{"formula": "bare Si(100) p(2×2) surface with tilted dimers", "case": "C atom (in CH3; bonded to 3 H, and to Si of the surface) of reacted BMe3 (split into C2H6B (on Si) and CH3 (on Si)), coverage 0.85 per nm²", "xc": "r2SCAN ΔSCF on r2SCAN+rVV10 geometries", "remark": "its lab check passed, but had no case like this; other products may be lower", "carbon 1s ionisation energy referred to the adsorbate-free surface's vacuum level after calibration against a single measured line [eV]": 288.89}
{"formula": "glassy Ga₂O₃", "case": "O atom (bonded to 3 Ga at 1.86 to 1.89 Å), defect-free, quenched sample 3", "xc": "LAK on r2SCAN geometries", "remark": "such values missed their lab check; a learned potential made the glass", "C_Q(¹⁷O) [MHz]": 5.04}